Calculated properties

crystal, case, functional, remark, result
hydroxylated (1̄11)-oriented monoclinic HfO₂ surface with 2.3 × 10¹⁴ terminal and 2.3 × 10¹⁴ bridging OH per cm², "band of the antisymmetric deformation of CH3 bonded to N (4 modes per cell) at the reacting site after the step O-H* + SiMe2(NMe2)2 → O-SiMe2(NMe2)* + HNMe2, 1.3 nm² cell", PBEsol, not checked against measurements; the product may have lower forms, out-of-plane IR intensity per cell 16 km/mol
alpha-cristobalite SiO₂ (101) surface carrying 4.9 × 10¹⁴ single silanols/cm², "band of the Si-Cl stretch of Cl bonded to Si (mixed with the skeletal bend at Si bonded to two C, Cl and O; one mode per cell) at the reacting site after the step O-H* + SiMe3Cl → O-SiMe2Cl* + CH4, 1.6 nm² cell", r2SCAN+rVV10, not checked against measurements; the product may have lower forms, out-of-plane IR intensity per cell 7.6 km/mol
"Si(100)-(2×1) with coadsorbed OH and H (one pair per dimer, all OH along one edge of the dimer row)", "band of the O-H stretch of OH bonded to Si (2 modes per cell) at the reacting site before the step O-H* + Hf(NEtMe)4 → O-Hf(NEtMe)3* + HNEtMe, 1.2 nm² cell", rev-vdW-DF2, not checked against measurements, out-of-plane IR intensity per cell 35 km/mol
β-Si₃N₄(0001) with 6.0 NH₂/nm² and 6.0 NH/nm², "band of the rock of CH2 bonded to C and Si (mixed with the rock of CH3 bonded to C; the higher in wavenumber of 2 such; one mode per cell) at the reacting site after the step N-H* + Si(nPr)Cl3 → N-Si(nPr)Cl2* + HCl, 1.5 nm² cell", PBEsol, "not checked against measurements; the product may have lower forms; rough, from few k-points", "integrated IR absorption intensity per cell, summed over both in-plane polarisations 35 km/mol"